BaPb₃O₄ (space group I4mm) by MACE-MPA-0 (machine-learned potential) -> ΔE_f -1.58 eV per atom
V₃S₂ (space group I4/mmm) by hybrid DFT (HSE06) (remark: doubtful: it includes the strain energy of another functional's geometry) -> ΔE_f -0.83 eV per atom